| Compound | Space group | Theory | Result |
|---|---|---|---|
| BaEuMnS₃ | No. 63 | r2SCAN+rVV10 | states at the Fermi level 0.24 per eV per atom |
| Na₂MnGaF₈ | No. 65 | r2SCAN+U | net magnetic moment 0.0 μB per atom |
| SrRh2Bi2 | P21/m | DFT-r2SCAN | absorption of a small sphere in water (400 to 700 nm) 26 μm²/μm³; absorption of a small sphere in water (700 to 1350 nm) 6.6 μm²/μm³ |
| CuFeCr₂O₇ | No. 1 | r2SCAN+U shifted to the HSE06 gap | refractive index at long wavelengths 2.59; electronic permittivity 6.72; refractive index at 589 nm 3.47; birefringence at long wavelengths 0.241; birefringence at 589 nm 0.789; onset of direct absorption at 1 per μm 1.99 eV |
| CaScAuSn | F-43m | DFT-r2SCAN | unscreened plasma energy of free electrons 4.10 eV; lowest plasmon 12.03 eV; sunlight absorbed by an opaque piece 45 %; daylight through a 10 nm film 28 %; mean interband ε2 from 800 to 2500 nm 26 |
| Ta₂Mo₃ | No. 166 | DFT-r2SCAN | electrons per atom (filled shells, Ta 5d) 3.9; band centre from the Fermi level (filled shells, Ta 5d) -2.33 eV; electrons per atom (filled shells, Mo 4d) 5.3; band centre from the Fermi level (filled shells, Mo 4d) -2.35 eV |
| Sr(OH)F | No. 31 | DFT-r2SCAN | electron mass (along a) 0.50 m_e; electron mass (along c) 0.51 m_e; electron mass (along b) 0.53 m_e |
| Y₂ZnGe₂ | No. 12 | DFT-r2SCAN | mean Bader basin volume (Y) 17.1 Å³; mean Bader basin volume (Zn) 17.4 Å³; mean Bader basin volume (Ge) 26.7 Å³ |
| Y6Fe2Au | Immm | DFT-r2SCAN | volume 25 Å³ per atom |
| CaYCuTe3 | Cmcm | r2SCAN+rVV10 | hole mass (along c) 0.27 m_e; hole mass (along a) 1.0 m_e; hole mass (along b) 1.2 m_e |
| Cs₄CeO₄ | No. 12 | r2SCAN+rVV10 | electron mass (along b) 9.8 m_e; electron mass (at 17° from [101]) 27 m_e |
| MgRh₂Zn₂ | No. 12 | DFT-r2SCAN | states at the Fermi level 0.46 per eV per atom |
| Hf₅In₂C₃ | No. 166 | DFT-r2SCAN | colour CIELAB (L*) 75; colour CIELAB (a*) 0.00; colour CIELAB (b*) 2; colour CIELAB (C*) 2 |
| Tl₂MnGeCl₆ | No. 148 | r2SCAN+U+rVV10 | electron mass (in the ab plane) 0.69 m_e; electron mass (along c) 0.64 m_e |
| Li₂MgHfS₄ | No. 119 | DFT-r2SCAN | energy above hull 51 meV/atom; cohesive energy 4.55 eV/atom; density 4.08 g/cm³; formation energy with spin-orbit coupling -1.671 eV/atom |
| Cu₇Zn₅ | No. 8 | DFT-r2SCAN | volume 12 Å³ per atom |